When La3NbN4 [Pmn21] is calculated with DFT (r2SCAN), the calculated E$_g$^dir is 0.19 eV. When tetragonal vanadium germanide (V$_3$Ge) [P4/mmm] is calculated with r2SCAN+SOC, the MCA constant is 0.059 MJ/m³ and the magneto-crystalline anisotropy energy E$_{MCA}$ is 0.0099 meV per magnetic atom. When monoclinic lithium silver neptunium selenide (Li$_3$AgNp$_2$Se$_6$) [C2/m] is calculated with DFT (r2SCAN), the ⟨q$_{Bader}$⟩(Li) is 0.91 e, the ⟨q$_{Bader}$⟩(Ag) is 0.41 e, the ⟨q$_{Bader}$⟩(Np) is 1.91 e and the ⟨q$_{Bader}$⟩(Se) is -1.16 e. We ran DFT (r2SCAN) on the 197Au Mössbauer spectrum of cubic Sr-Au-Sn compound SrAu$_4$Sn [F-43m] and found that its Au quadrupole splitting is -2.44 mm/s, its principal EFG component V$_{zz}$ at the Au site is -23.0 ×10²¹ V/m² and its asymmetry parameter of the electric field gradient at Au is 0.00.